Simulation summary

crystal  space group  case  method  remark  result
scheelite-type KReO<sub>4</sub>(101) surface  -  terminated by K over O  r²SCAN  -  γ<sub>surf</sub> 0.23 J/m²
orthorhombic BaSi<sub>6</sub>ON<sub>8</sub>  Imm2  Al substitutional on Si, 4d site at (0, 0.34, 0.46)  r²SCAN with HSE06 band edges  further charges may be stable  free-to-bound emission linewidth at 300 K (electron capture in charge state 0) 0.65 eV
ZrO<sub>2</sub>  -  interstitial Sn (Sn<sub>i</sub>) diffusion, monoclinic, 4+ charge state  RPA+ on HSE06's orbitals  this method missed its lab check  activation energy for migration along [1 0 1] 2.35 eV
tetragonal Ge<sub>3</sub>O<sub>4</sub>  P4<sub>2</sub>/mbc  S substitutional on O, 8g site at (0.33, 0.83, 0.25)  r²SCAN with HSE06 band edges  further charges may be stable  (0/+1) CTL above the VBM 0.46 eV; (0/+1) CTL below the CBM 2.72 eV
AlN  -  interstitial Ga (Ga<sub>i</sub>) diffusion, wurtzite, 1+ charge state  r²SCAN  this method missed its lab check  barrier height for (0 0 1) in-plane migration 0.33 eV
ScCrN2  R-3m  (10-14) surface, ending in ScCrN2 over ScCrN2  r²SCAN  -  E − E<sub>VBM</sub> of occupied surface states 0.27 eV; isotropic part of the surface stress tensor (positive for tension) 3.5 N/m
cubic Nb<sub>6</sub>InSb(100) surface  Pm-3  terminated by half a plane of Nb<sub>2</sub>Sb over Nb  r²SCAN  -  workfunction 4.05 eV
wurtzite GaN  P63mc  Ca on Ga's site next to Li on Ga's site  HSE06  -  (-3/-2) CTL above the VBM 2.17 eV; (-3/-2) CTL below the CBM 1.03 eV
C7H14ClN10O6Pr  P-1  -  HSE06  4f levels left out  calculated band gap of the monolayer 5.51 eV
h-YInO<sub>3</sub>  -  Cl substitutional on O, 6c site (0.36, 0, 0.44)  r²SCAN with HSE06 band edges  -  (0/+1) CTL above the VBM 3.53 eV; (0/+1) CTL below the CBM 0.03 eV
orthorhombic CaGa(010) surface  Cmcm  terminated by Ca over Ga  r²SCAN  -  Δz of surface Ca (positive away from the slab center) -0.04 Å
orthorhombic TlTaS<sub>3</sub>  Pnma  -  r²SCAN with HSE06 band edges  -  Fermi-level limit for hole doping measured upward from the top of the valence band 0.43 eV; n-type doping limit below the CBM -0.14 eV
orthorhombic Cs<sub>2</sub>MnBr<sub>4</sub>(001) surface  Pnma  terminated by Cs over 2 Br, from the bulk band edges  r²SCAN+U+rVV10  -  E<sub>vac</sub> − E<sub>VBM</sub> 5.75 eV
tetragonal Mo<sub>2</sub>Ni<sub>9</sub>Zn  P4/mmm  -  r²SCAN  -  mean atomic volume 11.4 Å³/atom
zincblende GaAs  F-43m  pair made of a B substitutional on Ga and a Be substitutional on Ga  HSE06  -  pairing energy (positive = bound) for (B<sub>Ga</sub>–Be<sub>Ga</sub>)′ formed from B<sub>Ga</sub><sup>×</sup> + Be<sub>Ga</sub>′ -0.05 eV
orthorhombic ZnWO<sub>3</sub>F<sub>2</sub>  Cmcm  Al substitutional on Zn, at the allowed chemical potentials that minimize its formation energy  r²SCAN with HSE06 band edges  further charges may be stable  defect formation energy of the +1 charge state for E<sub>F</sub> at the valence band edge -3.29 eV; defect formation energy of the 0 charge state for E<sub>F</sub> at the valence band edge 1.19 eV
LaRu3B2  P6/mmm  (0001) surface, ending in half a plane of Ru over LaB2  r²SCAN  -  γ<sub>surf</sub> 2.21 J/m²
Ba4La2RuSbO12  C2/m, monoclinic  neutral vacancy on the Ru sublattice (VRu), Ru-rich growth conditions  r²SCAN  -  ΔE<sub>f</sub> without atomic relaxation 12.07 eV; variation of the total magnetic moment 2 μ_B
orthorhombic BaMn<sub>2</sub>O<sub>3</sub>(001) surface  Immm  terminated by Mn over O, from the bulk band edges  r²SCAN+U  -  electron affinity 1.89 eV
hexagonal La<sub>3</sub>AgSiS<sub>7</sub>  P6<sub>3</sub>  Si on the S site, 6c site (0.09, 0.26, 0.52)  r²SCAN with HSE06 band edges  further charges may be stable  emission linewidth at 300 K for hole capture by the 0 charge state 0.36 eV
tetragonal AgCd<sub>2</sub>GaS<sub>4</sub>  I-42m  In substitutional on Cd  DD-RSH-CAM  -  (0/+1) CTL above the VBM 2.66 eV; (0/+1) CTL below the CBM 0.03 eV
fibrous red P  P-1  interstitial P  r²SCAN+rVV10 with HSE06 band edges  -  number of unpaired electrons in the +1 charge state 0.00; number of unpaired electrons in the 0 charge state 1; number of unpaired electrons in the -1 charge state 0.00
hexagonal YAl<sub>3</sub>C<sub>3</sub>(10-11) surface  P6<sub>3</sub>/mmc  terminated by half a plane of Y over AlC, from the bulk band edges  r²SCAN  -  E<sub>vac</sub> − E<sub>VBM</sub> 3.67 eV
tetragonal ordered AgIn<sub>0.5</sub>Ga<sub>0.5</sub>Te<sub>2</sub>  I-4  H at an interstitial site  r²SCAN+rVV10 with HSE06 band edges  -  (-1/+1) CTL above the VBM 0.65 eV; (-1/+1) CTL below the CBM 0.49 eV